Formula & Symmetry & Case & Method & DOS within ~0.4 eV of E$_{F}$ [states/eV per atom] & DOS spin polarization near E$_{F}$ [%] & Highest spin moment of any atom [μB] & Total energy relative to the ferromagnetically initialized calculation [meV per Mn atom] \\
\hline
rhombohedral Mn$_{2}$Pt$_{2}$GaBi & R3m & ferromagnetic (0001) sheets with alternating magnetization & PBEsol & 0.601 & -13.81 & 4.128 & 69.45 \\